Simulation summary

- L21 MnPd2In, biaxial ε_∥ = -1.5%, (001) plane: WC mean density of states in a window of roughly ±0.2 eV centred on E_F 0.493 states/eV per atom, mean Fermi velocity ⟨v_F⟩ 6.823 10⁵ m/s, spin polarization near the Fermi level -23.12 %, maximum site-projected spin moment 3.963 μ_B; vs experimental value: unstrained MnPd2In (cubic, Fm-3m): ordered moment 4.3 μB (for Mn, 4.2 K)